Simulation summary

Calculations on Sr substituting for Ba in cubic BaSnO3 (Pm-3m) (1 in 7) with DFT-PBE (remark: doubtful: it includes the strain energy of another functional's geometry) yield a substitutional energy of 0.18 eV.
Calculations on In_Zn in hexagonal zinc telluride (P6_3mc) (+0.8% biaxial strain in the (0001) plane, 1/18 doping) with PET-OMat-S+D3(BJ) (machine-learned potential) yield a substitutional energy of 0.61 eV.
With SevenNet-0 (machine-learned potential), we obtain for C_N (site 4 of 4) in α-silicon nitride (P31c) (sublattice concentration 1/16) a substitutional energy of 3.78 eV.
Calculations on Zn_In (site 2 of 5) in In5AlAs6 (P1) (sublattice concentration 1/10) with DFT-r2SCAN yield a substitutional energy of 0.69 eV.